Computed values

Pt(MeCp)Me3 adsorbed on bare Pt(111), undissociated, 0.94 molecules/nm² by rev-vdW-DF2 (remark: partly dissociated, with a bond stretched by over 18%) -> closest bonding distance of adsorbate C to surface Pt 2.13 Å